Simulation summary

At the HSE12s level, tetragonal Nb2Ir2GaBi [I-42d] (remark: without LO-TO splitting) shows a highest-frequency Γ mode without LO–TO splitting of 256 cm-1. At the rVV10 level, trigonal VSn2Se6 [P-31m] (remark: not the ground state; doubtful; without LO-TO splitting) shows a highest-frequency Γ mode without LO–TO splitting of 212 cm-1. At the SevenNet-l3i5 (machine-learned potential) level, tetragonal HfGeO4 [P-4m2] (remark: without LO-TO splitting) shows a highest-frequency Γ mode without LO–TO splitting of 726 cm-1. At the DFT (PBEsol) level, SrMg2P2O8 [P-3] (remark: without LO-TO splitting) shows a highest-frequency Γ mode without LO–TO splitting of 1161 cm-1. According to PET-MAD-S 1.6 (machine-learned potential), rhombohedral Mo15Sn2Se19 [R-3c] ((0001) biaxial strain, ε∥ = -3%, ε⊥ = 0) (remark: without LO-TO splitting) has a highest-frequency Γ mode without LO–TO splitting of 276 cm-1. At the DFT (PBEsol) level, trigonal RbK5P2 [P3m1] (remark: without LO-TO splitting) shows a highest-frequency Γ mode without LO–TO splitting of 170 cm-1. According to MACE-MPA-0 (machine-learned potential), rhombohedral Sr2CoGe [R3m] (remark: without LO-TO splitting) has a highest-frequency Γ mode without LO–TO splitting of 204 cm-1. At the SG4 level, trigonal SnHg2STe2 [P3m1] (remark: without LO-TO splitting) shows a highest-frequency Γ mode without LO–TO splitting of 206 cm-1. At the MACE-MPA-0 (machine-learned potential) level, monoclinic Cd3Zn3S2Se4 [Cm] (remark: without LO-TO splitting) shows a highest-frequency Γ mode without LO–TO splitting of 276 cm-1. At the MACE-MPA-0 (machine-learned potential) level, cubic KBa2O6Br [Fm-3m] (remark: without LO-TO splitting) shows a highest-frequency Γ mode without LO–TO splitting of 630 cm-1. At the rVV10 level, orthorhombic C2N2S3 [Pnma] (remark: without LO-TO splitting) shows a highest-frequency Γ mode without LO–TO splitting of 2117 cm-1. According to SevenNet-0 (machine-learned potential), InRhCo2C [P4/mmm] (remark: without LO-TO splitting) has a highest-frequency Γ mode without LO–TO splitting of 382 cm-1. At the DFT (PBEsol) level, tetragonal Ag12Ga3Sn [P4/mmm] (remark: without LO-TO splitting) shows a highest-frequency Γ mode without LO–TO splitting of 167 cm-1. According to MACE-MPA-0 (machine-learned potential), tetragonal Ba3Gd2Se6 [I4/mmm] (remark: without LO-TO splitting) has a highest-frequency Γ mode without LO–TO splitting of 205 cm-1. According to DFT (PBEsol), trigonal ZrCr3Al2C2 [P3m1] (remark: without LO-TO splitting) has a highest-frequency Γ mode without LO–TO splitting of 676 cm-1. According to DFT (PBEsol), a sheet of SnHfS2Se2 (remark: without LO-TO splitting) has a highest-frequency Γ mode without LO–TO splitting of 314 cm-1.